Calculated properties

According to r2SCAN+U+rVV10, CrOF in No. 11 has an exfoliation energy without dispersion correction of 3.6 meV/Å^2.
At the r2SCAN+rVV10 level, manganese(II) chloride in No. 164 shows an exfoliation energy without dispersion correction of 1.9 meV/Å^2.